Formula & Case & Method & Remark & Transition level above valence band of amorphous Al2O3 (0/-1) [eV] \\
\hline
vacant O site near the boundary between non-crystalline Al2O3 and non-crystalline SiO2 & 2.6 Å into the amorphous Al2O3 from interface 1 & TASK & one site in one model; a metastable level in HSE06; the glass itself may hold the carrier; the same calculation in HSE06 missed its lab check & 5.39 \\